{"compound": "IrIn32Hg7Se24", "space_group": "#1", "system": "(010) surface plane", "method": "r2SCAN+rVV10", "surface energy [J/m²]": 0.42}
{"compound": "Ac2HgS4", "space_group": "C2/m", "method": "HSE", "calculated band gap [eV]": 3.23}
{"compound": "ScLa2Si2", "space_group": "#127", "system": "(221) surface plane", "method": "r2SCAN+rVV10", "surface energy [J/m²]": 1.33}
{"compound": "GaSc2Te", "space_group": "#63", "system": "neutral V(Te) center", "method": "r²SCAN", "change of the net moment by a vacancy [μB]": 0.00}